First-principles data

SevenNet-0 (machine-learned potential) gives cubic MnCu<sub>2</sub>Ga (Fm-3m, no. 225) a lowest optical phonon at the zone centre (negative if imaginary) of 117.1 cm⁻¹.
r2SCAN meta-GGA predicts that hexagonal NbMnAs (P-62m, no. 189) (remark: not the ground state; doubtful) has a lowest optical phonon at the zone centre (negative if imaginary) of 82.48 cm⁻¹.
DFT (PBEsol) gives monoclinic Hf<sub>2</sub>TiMoSi<sub>2</sub> (P2<sub>1</sub>/m, no. 11) a lowest optical phonon at the zone centre (negative if imaginary) of 95.37 cm⁻¹.
MACE-MPA-0 (machine-learned potential) predicts that W5Mo7 (C2/m) has a lowest optical phonon at the zone centre (negative if imaginary) of 96.93 cm⁻¹.